| formula | space group | system | method | largest atomic spin magnetic moment [μ_B] |
|---|---|---|---|---|
| chromium tribromide | R3̄, #148 | nanosheet, thickness 1 layer | DFT (LDA) | 2.747 |
| Bi2LaFeO6 | R3 | - | DFT (r2SCAN) | 4.083 |
| TiBiRu2O6 | R3 | - | hybrid DFT (HSE06) | 0.600 |
| MnZn₄Se₅ (manganese zinc selenide) | R3m, #160 | - | DFT-PBE | 4.204 |